Calculated properties

Q: What does r2SCAN give for CaCo2 (Fd-3m)?
A: The ρ_calc is 5.60 g/cc, the energy above the convex hull of competing phases is 179 meV per atom, the cohesive energy of the solid is 3.65 eV per atom and the N(EF) is 0.68 per eV per atom.

Task: estimate the HSE06 result for Mg2RuB6 (Pbam).
Answer: computed E_gap 0.00 eV